Computed values

[r2SCANh] RbCuZrS3 (Cmcm): energy release (−ΔE) on reactive uptake of O2 = 5.25 eV per molecule, first-step gravimetric O2 capacity = 9.5 %
[r2SCAN+rVV10] In2TeS4 (I4/m) (remark: the crystal is unstable): energy release (−ΔE) on reactive uptake of O2 = 4.07 eV per molecule